Calculated properties

Q: What does HISS+SOC give for Cd4Zn2Se5Te (#156) (at 1 GPa)?
A: The calculated minimum direct band gap is 0.780 eV.

Task: estimate the DFT (LDA) result for Mn3Co (#221) (remark: doubtful).
Answer: DOS near E_F (about ±0.2 eV) 1.319 states/eV per atom and mean magnitude of the group velocity on the Fermi surface 2.912 10⁵ m/s

Task: estimate the DFT (PBEsol) result for FeNi2Cu (P4/mmm).
Answer: volume 10.8 Å3/atom

Q: What does MS0 give for TaHfInC (#187)?
A: The volume is 16.1 Å3/atom.